DFT results

Task: estimate the LDA result for a (010)-oriented orthorhombic Y$_2$ScAu surface (Imm2) (7.6 Å film) (remark: doubtful: it includes the strain energy of another functional's geometry).
Answer: surface formation energy 1.14 J m⁻²